Simulation summary

Calculations on a ZrTe$_3$ (001) [P2$_1$/m]/FePt (001) [P4/mmm] stack with r2SCAN+rVV10 yield a work of separation of 2.01 J/m², a shortest distance across of 2.57 Å and a contact potential of 0.377 eV.
Calculations on a TiAl$_3$ (112) [I4/mmm]/YGa$_2$ (10$\bar{1}$1) [P6/mmm] stack with r2SCAN+rVV10 yield a work of separation of 2.23 J/m², a shortest distance across of 2.44 Å and a contact potential of -0.00730 eV.